Simulation summary

Within DFT (r2SCAN), La3CdP3Te (space group R3m, no. 160) is found to have a bulk modulus of 64 GPa.